* Cl6 Hf1 Ni1 [P-31c]: r2SCAN+U+rVV10 298 K rms displacement ⟨u_c²⟩^(1/2) of nickel atoms 0.138 angstrom, rms vibrational amplitude of nickel in a direction perpendicular to c at 298 K 0.120 angstrom, 298 K rms displacement ⟨u_c²⟩^(1/2) of hafnium atoms 0.136 angstrom, rms vibrational amplitude of hafnium in a direction perpendicular to c at 298 K 0.113 angstrom, 298 K rms displacement ⟨u_c²⟩^(1/2) of chlorine atoms 0.143 angstrom, rms vibrational amplitude of chlorine in a direction perpendicular to c at 298 K 0.135 angstrom
* Ba2 O10 Ta2 Te1 [Pbca], for T = 300 K: r2SCAN lattice thermal conductivity along the a axis within a single 100 nm grain 2.3 W m-1 K-1, κL ∥ b (within one 100 nm grain) 1.2 W m-1 K-1, κL ∥ c (within one 100 nm grain) 1.8 W m-1 K-1